First-principles data

At the PBEsol level, the (110) surface of 3C-SiC (F-43m) (10.8 Å film, hydrogen-capped) shows an electron affinity (EA) of 3.39 eV.
At the r²SCAN level, an ultrathin sheet of ZrSnS2Se2 (Pm) (2 layers thick) (remark: doubtful: the smearing may have much effect on the result) shows an electron affinity (EA) of 6.38 eV.
At the r²SCAN level, an ultrathin sheet of tin bismuth indium telluride SnBiInTe4 (R3m) (1 monolayer) (remark: doubtful) shows an electron affinity (EA) of 4.51 eV.
According to HSE06, an ultrathin sheet of AlBN2 has an electron affinity (EA) of 1.65 eV.
According to LDA, a sheet of Sn2SSe3 (Pc) (2 layers) (remark: doubtful) has an electron affinity (EA) of 5.49 eV.
At the r²SCAN level, a (0001) slab of gallium aluminum oxide GaAlO3 (R-3) (17.9 Å thick layer) shows an electron affinity (EA) of 2.66 eV.
At the PBE0@PBE level, the (010) surface of Li5AlO4 (Pmmn) (9.6 Å film) shows an electron affinity (EA) of 1.16 eV.
According to r²SCAN, the (100) surface of KAuS (Cmcm) (9.4 Å film) has an electron affinity (EA) of 2.02 eV.
At the PBEsol level, a (111) slab of silicon-I (15.8-Å-thick slab passivated with hydrogen) shows an electron affinity (EA) of 3.93 eV.
At the LDA level, an ultrathin sheet of ordered AlSe0.5S0.5 (P6_3mc) (1 monolayer) shows an electron affinity (EA) of 4.08 eV.
At the PBE+D3(BJ) level, an ultrathin sheet of hafnium diselenide (P6_3/mmc) (2 layers thick) shows an electron affinity (EA) of 5.56 eV.
According to SCAN, a (11-20) slab of ordered Cd0.6Zn0.4S0.6Se0.4 (R3m) (6.1 Å thick layer) has an electron affinity (EA) of 3.84 eV.